compound	space group	case	theory	remark	result
amorphous In-Ga-Zn oxide (In:Ga:Zn = 4:1:1)	-	O atom (neighbours Zn at 1.94 Å (which has 5 O), In at 2.10 Å (6 O), In at 2.19 Å (6 O), In at 2.27 Å (6 O)), defect-free, quenched sample 4	r²SCAN	not checked against measurements; a learned potential made the glass	initial-state O 1s binding-energy shift (relative to its element's mean in the defect-free film) -0.40 eV
silicon (Si)	Fd-3m, cubic	non-dissociated screw dislocation, Burgers vector 1/2⟨110⟩, line along ⟨110⟩, lowest core structure found, dipole array with cores 19 Å apart	r²SCAN	not checked against measurements	prelogarithmic elastic factor 0.483 eV/Å; excess volume per unit length 2.1 Å³/Å
gas-phase reaction ZrEt3 → ZrEt2 + Et	-	-	r2SCAN-D4//PBE0-D3(BJ)	not checked against measurements; a ground state's spin is unsure	bond dissociation enthalpy at 298 K 241.9 kJ/mol
SiHN(C(CH<sub>3</sub>)(NCH<sub>3</sub>))(CH<sub>3</sub>)* + H* formation from SiH<sub>2</sub>N(C(CH<sub>3</sub>)(NCH<sub>3</sub>))(CH<sub>3</sub>)* on a (111)-oriented Ni surface	-	-	r2SCAN+rVV10//rev-vdW-DF2	the same calculation in rev-vdW-DF2 missed its lab check	activation barrier from the adsorbed reactant 0.11 eV
aqueous-phase Ge–H bond breaking by the OH⁻ ion in Ge(GeH<sub>3</sub>)<sub>3</sub>-H (a molecular model of germanium)	-	3 further explicit waters, etchant at 1 mol/L, direct path with no adduct	LC-ωPBE-D3(BJ)/SMD//B3LYP-D4	this method missed its lab check; no saddle was found, so a constrained structure stands in for it	Gibbs energy of the first transition state relative to the separated reactants (Ge-O forms and Ge-H breaks, 25 °C) 136.2 kJ/mol
step SiF(ad) + H(ad) → HF(ad) + Si(ad) on the Ni termination of δ-Ni<sub>2</sub>Si(100) in the b < a < c cell setting	-	-	r2SCAN+rVV10//rev-vdW-DF2	not checked against measurements; the surface itself rearranges	reaction energy (each species adsorbed separately) 1.34 eV
ScBr<sub>2</sub>(NH<sub>2</sub>) → ScBr<sub>2</sub> + NH<sub>2</sub> (gas phase)	-	-	PBE0-D3(BJ)//ωB97X-D3(BJ)	not checked against measurements	bond dissociation energy at 0 K 4.30 eV
zinc- and hafnium-codoped wurtzite Al<sub>0.75</sub>Sc<sub>0.25</sub>N, with 2.08% and 2.08% of cation sites occupied, respectively	-	stress-free, one quasi-random Al34Sc12HfZnN48 cell	r2SCAN+rVV10	-	static permittivity perpendicular to c (at fixed strain) 9.24; static permittivity along c (at fixed strain) 12.24